Compound	Symmetry	Case	Theory	Remark	Result	observed
(100) orthorhombic In3PAsSb surface	No. 44	6.5 Å thick film	LDA	-	ionization potential 4.81 eV	-
orthorhombic Al4TaNb3O16	No. 71	-	MACE-MPA-0 (machine-learned potential)	-	volume 10.7 Å³/atom	-
monoclinic Li8Ge2SO7	No. 6	-	PBE	-	electron effective mass 0.55 m_e	-
Ti2ZrCN2	I4mm	S substituting for N (next to 2 Ti and 4 Zr), 1 in 10	r2SCAN	-	lattice constant a 3.161 Å; lattice constant c 13.41 Å; mean distance from the doped site to its 6 nearest neighbours 2.410 Å; change in volume per atom 3.958 %	-
trigonal Na2PdC2	No. 164	boron dopant on a carbon site, 1 out of 12	PBEsol	doubtful	net spin moment of the cell 0.999 μB; largest spin moment on one atom 0.244 μB	-
(100) orthorhombic ordered Hf0.5Zr0.5O2 surface	No. 59	3.6 Å thick film	PBE	-	mean distance to the nearest neighbour 1.993 Å; distance between the film's outermost nuclei 1.913 Å; shortest distance between two atoms 1.983 Å	-
monoclinic AlGaZnO4	No. 8	-	PBEsol	-	volume 10.3 Å³/atom	-
(010) orthorhombic CaHfSi2 surface	No. 38	4.0 Å thick film	PBEsol	doubtful: it includes the strain energy of another functional's geometry	surface energy 1.72 J/m2	-
α-quartz SiO2	P3221	(0001) surface, 10.9 Å film	PBE0@PBE	-	computed band gap 6.55 eV	bulk SiO2 (hexagonal, P3121): band gap 8.9 eV (direct)
W2MoS5Te	Cm	-	PBE	-	hole mass (harmonic mean over directions) 0.785 m_e	-
rhombohedral ScBiO3	No. 161	lanthanum dopant on a scandium site, 1 out of 6	r2SCAN	doubtful: two programs disagree under PBEsol	substitution energy 1.24 eV	-
D019 Ti3Ga	P63/mmc	neutral Ga vacancy, 24-atom cell	r2SCAN	-	mean outward shift of the defect site's first shell of neighbours 0.023 Å; largest shift of a host atom 0.052 Å	-
tetragonal Li5ScN2Te	No. 123	mercury dopant on a scandium site, 1 out of 4	LDA	-	lattice constant a 4.135 Å; lattice constant c 7.951 Å; mean distance from the doped site to its 2 nearest neighbours 2.157 Å; change in volume per atom 2.536 %	-
MoRu	P-6m2	neutral Ru vacancy, 36-atom cell, Mo-rich	SevenNet-l3i5 (machine-learned potential)	-	formation energy 2.11 eV	-
orthorhombic W2MoSi6	No. 69	-	MACE-MPA-0 (machine-learned potential)	-	formation energy -0.41 eV/atom	-
(010) monoclinic In2AlP2As surface	No. 8	6.2 Å thick film	PBEsol	-	electron affinity 4.78 eV	-